| Formula | Case | Method | Remark | Polar angle of the tail axis measured from the substrate normal [°] |
|---|---|---|---|---|
| (111) face of bare aluminum | ordered monolayer of the alkyne C14H26 (R-C≡CH → RCC* + ½ H2, R = dodecyl), 4.84 molecules per nm², 1 per cell | rev-vdW-DF2 | this kind of calculation missed its lab check; such tilts were far too large | 36 |